We ran r²SCAN on Au2ZnAl2 in Pmmn, No. 59 and found that its density of electronic states g(E) within roughly 0.2 eV on either side of the Fermi level is 0.223 states/eV per atom.
We ran GGA-PBEsol on a (111) slab of ZrCd3 in Pm-3m, No. 221 (12.5 Å slab) and found that its density of electronic states g(E) within roughly 0.2 eV on either side of the Fermi level is 0.880 states/eV per atom.
When a (010) slab of CaNbBi2O8 in Cmmm, No. 65 (10.7 Å slab) is calculated with r2SCAN+D3(BJ)-ATM, the density of electronic states g(E) within roughly 0.2 eV on either side of the Fermi level is 0.154 states/eV per atom.
When the (101) surface of SmCo2Ge2 in I4/mmm (3.7 Å film) is calculated with PBEsol+SOC, the density of electronic states g(E) within roughly 0.2 eV on either side of the Fermi level is 2.774 states/eV per atom, the maximum local spin moment is 5.424 μ_B and the maximum magnitude of the site-projected orbital moment is 2.032 μ_B.
We ran r²SCAN on a (110) slab of Co3Al2Si in P4/mmm, No. 123 (5.9 Å slab) and found that its density of electronic states g(E) within roughly 0.2 eV on either side of the Fermi level is 0.515 states/eV per atom.
We ran r2SCAN+rVV10 on a nanosheet of CoSeS in P3m1, No. 156 (1L nanosheet) and found that its density of electronic states g(E) within roughly 0.2 eV on either side of the Fermi level is 0.528 states/eV per atom.
When ZrV2Te6 in C2/m, No. 12 is calculated with HSE06+D3(BJ), the density of electronic states g(E) within roughly 0.2 eV on either side of the Fermi level is 0.303 states/eV per atom, the spin polarisation near the Fermi level is 15.06 % and the maximum local spin moment is 1.944 μ_B.
We ran HSE on Sc2Hf2Zr in R-3m, No. 166 and found that its density of electronic states g(E) within roughly 0.2 eV on either side of the Fermi level is 1.158 states/eV per atom.
We ran r²SCAN on a (001) slab of TiTaSn in I4/mmm, No. 139 (14.6 Å slab) and found that its density of electronic states g(E) within roughly 0.2 eV on either side of the Fermi level is 0.504 states/eV per atom.
When the (100) surface of AuCu3 in I4/mmm (5.6 Å film) is calculated with GGA-PBEsol (remark: doubtful), the density of electronic states g(E) within roughly 0.2 eV on either side of the Fermi level is 0.310 states/eV per atom.
We ran r2SCAN+rVV10 on a nanosheet of ZrTe2 in P63mc, No. 186 (1L nanosheet) and found that its density of electronic states g(E) within roughly 0.2 eV on either side of the Fermi level is 0.257 states/eV per atom.
When a (101) slab of Y2ScAu2 in P4/mbm, No. 127 (11.8 Å slab) is calculated with r²SCAN, the density of electronic states g(E) within roughly 0.2 eV on either side of the Fermi level is 1.227 states/eV per atom.
When a (100) slab of Ti2PtNi2 in P4/mbm, No. 127 (10.1 Å slab) is calculated with HSE, the density of electronic states g(E) within roughly 0.2 eV on either side of the Fermi level is 0.376 states/eV per atom.
When a (100) slab of ScRu2Ga2 in P4/mbm, No. 127 (10.6 Å slab) is calculated with HSE, the density of electronic states g(E) within roughly 0.2 eV on either side of the Fermi level is 0.284 states/eV per atom.
When a (001) slab of CrB-type YSi (22.8 Å slab) is calculated with GGA-PBEsol, the density of electronic states g(E) within roughly 0.2 eV on either side of the Fermi level is 0.581 states/eV per atom.
When a film, in (001) orientation, of MoCo2 (~8 Å thick ({0001} of the parent hexagonal lattice), outermost Co replaced by Al) is calculated with HSE, the density of electronic states g(E) within roughly 0.2 eV on either side of the Fermi level is 0.369 states/eV per atom, the spin polarisation near the Fermi level is -4.06 % and the maximum local spin moment is 1.918 μ_B.
When the (10-10) surface of SnAs in P63/mmc (10.3 Å film) is calculated with r²SCAN (remark: doubtful), the density of electronic states g(E) within roughly 0.2 eV on either side of the Fermi level is 0.399 states/eV per atom.
When the (010) surface of Cu5P2 in Ibam (11.1 Å film) is calculated with r²SCAN, the density of electronic states g(E) within roughly 0.2 eV on either side of the Fermi level is 0.309 states/eV per atom.
We ran DFT-LDA on a (100) slab of CaRuCuSi2 in I-4m2, No. 119 (6.0 Å slab) and found that its density of electronic states g(E) within roughly 0.2 eV on either side of the Fermi level is 0.508 states/eV per atom.
When a (10-10) slab of Hf6AgSb2 in P-62m, No. 189 (13.3 Å slab) is calculated with GGA-PBEsol, the density of electronic states g(E) within roughly 0.2 eV on either side of the Fermi level is 0.938 states/eV per atom.
When LaIrPdGa2 in P4/nmm is calculated with r2SCAN+SOC, the density of electronic states g(E) within roughly 0.2 eV on either side of the Fermi level is 0.748 states/eV per atom.
We ran r2SCAN+rVV10 on a (100) slab of MoP2 in Cmc21, No. 36 (7.8 Å slab) and found that its density of electronic states g(E) within roughly 0.2 eV on either side of the Fermi level is 0.723 states/eV per atom.
We ran DFT-LDA on the (001) surface of Pt3Sn2 in Pnma (8.8 Å film) (remark: doubtful) and found that its density of electronic states g(E) within roughly 0.2 eV on either side of the Fermi level is 0.609 states/eV per atom.
We ran DFT-LDA on a (110) film of AuAg8 (about 12 Å thick ({100} on the underlying cubic axes), with In for the outermost Ag) and found that its density of electronic states g(E) within roughly 0.2 eV on either side of the Fermi level is 0.367 states/eV per atom.
When Ti4AuInC2 in P-6m2, No. 187 is calculated with r²SCAN, the density of electronic states g(E) within roughly 0.2 eV on either side of the Fermi level is 0.664 states/eV per atom.
We ran MS0 on a (101) slab of Pt4Sn in I4/m, No. 87 (10.2 Å slab) and found that its density of electronic states g(E) within roughly 0.2 eV on either side of the Fermi level is 0.872 states/eV per atom.
When a film, in (110) orientation, of Ru4CuAl5 (around 9 Å thick, {310} surface in the parent cubic setting, substitutional Ni on the outermost Ru sites) is calculated with BEEF-vdW, the density of electronic states g(E) within roughly 0.2 eV on either side of the Fermi level is 0.484 states/eV per atom.
When HfZr5Ru4 in P4/mmm, No. 123 is calculated with optB88-vdW, the density of electronic states g(E) within roughly 0.2 eV on either side of the Fermi level is 0.556 states/eV per atom.
When a (11-20) slab of Sr6Pt2Au in P-31m, No. 162 (11.1 Å slab) is calculated with r2SCAN+SOC (remark: doubtful), the density of electronic states g(E) within roughly 0.2 eV on either side of the Fermi level is 0.517 states/eV per atom.
We ran HISS on a (11-20) slab of 1T-PdSe2 in P-3m1, No. 164 (7.5 Å slab) and found that its density of electronic states g(E) within roughly 0.2 eV on either side of the Fermi level is 0.311 states/eV per atom.
When a (110) slab of Mg2Hf2Ti in I4/mmm, No. 139 (6.4 Å slab) is calculated with HSE, the density of electronic states g(E) within roughly 0.2 eV on either side of the Fermi level is 0.912 states/eV per atom.
We ran GGA-PBEsol on InAu2SbBi2 in R3m and found that its density of electronic states g(E) within roughly 0.2 eV on either side of the Fermi level is 0.399 states/eV per atom.